First-principles data

1. bare cubic TaN(100), distorted, O atom (bonded to N, and to Ta of the surface) of intact adsorbed NO, coverage 0.65 per nm²: r²SCAN+rVV10 (remark: the thin slab distorts; the surface is metastable, as it has a lower form; a bond of the surface opens) d_O-N 1.36 angstrom, length of the O-Ta bond to the substrate 1.99 angstrom, vertical position with respect to the top non-H surface atom prior to adsorption 1.7 angstrom